Simulation summary

Q: What does HSE06 + transition-state theory with a kT/h prefactor give for a near-interface Si dangling bond backed by three O, SiO2 on Si0.75Ge0.25(001) strained to Si (3.6 Å into the amorphous SiO2 from interface 2, total charge 0, reaction: Si-Cl + H2O → Si-OH + HCl) (remark: one path at one site in one model; the reactants have a lower arrangement; not checked against measurements)?
A: The decadic logarithm of the forward rate constant in 1/s, corrected for zero-point energy, at 125 °C is -0.9 and the decadic logarithm of the forward rate constant in 1/s, corrected for zero-point energy, at 400 °C is 5.0.

Task: estimate the RPBE + transition-state theory with a kT/h prefactor result for a near-interface Si dangling bond with two O and one Si back-bonds at SiO2 on Si(110) (1.4 Å into the amorphous SiO2 from interface 1, total charge 0, reaction: Si-H + HF → Si-F + H2) (remark: one path at one site in one model; not checked against measurements).
Answer: decadic logarithm of the forward rate constant in 1/s, corrected for zero-point energy, at 125 °C -4.1 and decadic logarithm of the forward rate constant in 1/s, corrected for zero-point energy, at 400 °C 3.1

Task: estimate the HISS + transition-state theory with a kT/h prefactor result for a Si dangling bond (backed by two N and one O) near the interface of Si4O5N2 on Si(001) (1.9 Å into the amorphous Si4O5N2 from interface 1, total charge 0, reaction: Si• + H2 → Si-H + H) (remark: one path at one site in one model; not checked against measurements).
Answer: decadic logarithm of the forward rate constant in 1/s, corrected for zero-point energy, at 125 °C 6.2, decadic logarithm of the forward rate constant in 1/s, corrected for zero-point energy, at 400 °C 9.2, log10 of the ZPE-corrected reverse rate constant in s⁻¹ at 125 °C 10.3 and log10 of the ZPE-corrected reverse rate constant in s⁻¹ at 400 °C 11.6

Q: What does r2SCAN + transition-state theory with a kT/h prefactor give for a Si₂Ge≡Si• centre near the HfO2/SiO2/Si0.75Ge0.25(001) interface, Si0.75Ge0.25 pseudomorphically strained to Si (0.4 Å into the Si0.75Ge0.25 from interface 1, the upper (001) face of Si0.75Ge0.25 against SiO2, total charge 0, reaction: Si-H → bare Si + H on a nearby anion) (remark: one path at one site in one model; the same calculation in HSE06 missed its lab check)?
A: The decadic logarithm of the forward rate constant in 1/s, corrected for zero-point energy, at 125 °C is -19.1, the decadic logarithm of the forward rate constant in 1/s, corrected for zero-point energy, at 400 °C is -5.8, the log10 of the ZPE-corrected reverse rate constant in s⁻¹ at 125 °C is 10.6 and the log10 of the ZPE-corrected reverse rate constant in s⁻¹ at 400 °C is 11.8.

Q: What does r2SCAN+rVV10 + transition-state theory with a kT/h prefactor give for near-interfacial V_O in an amorphous HfO2/In2O3 bilayer, both layers amorphous (6.5 Å into the amorphous In2O3 from interface 2, total charge 0, reaction: the O vacancy + H2 → 2 H on its cations) (remark: one path at one site in one model; not checked against measurements)?
A: The decadic logarithm of the forward rate constant in 1/s, corrected for zero-point energy, at 125 °C is 8.7, the decadic logarithm of the forward rate constant in 1/s, corrected for zero-point energy, at 400 °C is 10.7, the log10 of the ZPE-corrected reverse rate constant in s⁻¹ at 125 °C is 4.6 and the log10 of the ZPE-corrected reverse rate constant in s⁻¹ at 400 °C is 8.3.

Task: estimate the HSE06 + transition-state theory with a kT/h prefactor result for an O dangling bond (backed by one Si) near the interface of SiO2 on the polar faces of 4H-SiC (3.3 Å into the amorphous SiO2 from interface 1, the Si face, (0001), of 4H-SiC against SiO2, total charge 0, reaction: O-H → bare O + H on a nearby anion) (remark: one path at one site in one model; not checked against measurements).
Answer: decadic logarithm of the forward rate constant in 1/s, corrected for zero-point energy, at 125 °C -19.6 and decadic logarithm of the forward rate constant in 1/s, corrected for zero-point energy, at 400 °C -6.1

Q: What does HISS + transition-state theory with a kT/h prefactor give for a regular O atom near the interface of amorphous Al2O3 on amorphous InGaZn4O7 (3.0 Å into the amorphous Al2O3 from interface 1, total charge +1, reaction: O-H → H on another O, sought towards the channel's middle) (remark: one path at one site in one model; not checked against measurements)?
A: The decadic logarithm of the forward rate constant in 1/s, corrected for zero-point energy, at 125 °C is 10.6, the decadic logarithm of the forward rate constant in 1/s, corrected for zero-point energy, at 400 °C is 11.8, the log10 of the ZPE-corrected reverse rate constant in s⁻¹ at 125 °C is -8.2 and the log10 of the ZPE-corrected reverse rate constant in s⁻¹ at 400 °C is 0.7.

Q: What does RPBE + transition-state theory with a kT/h prefactor give for a Si dangling bond (backed by three N) near the interface of Si3N4 on the polar faces of GaN (5.1 Å into the amorphous Si3N4 from interface 2, the N face, (000-1), of GaN against Si3N4, total charge 0, reaction: Si• + H2 → Si-H + H) (remark: one path at one site in one model; not checked against measurements)?
A: The decadic logarithm of the forward rate constant in 1/s, corrected for zero-point energy, at 125 °C is 7.9 and the decadic logarithm of the forward rate constant in 1/s, corrected for zero-point energy, at 400 °C is 10.2.